First-principles data

| compound | symmetry | case | method | electron drift mobility in the photodiode [cm²/(V s)] | μh (photodiode) [cm²/(V s)] |
|---|---|---|---|---|---|
| Al2Mg2C2S | R-3m | wavelength: 300, thickness: 2000, diameter: 50, bias: 3, gap: HSE06, bands: semilocal | AMSET (on r²SCAN's bands) | 265.9 | 40.4 |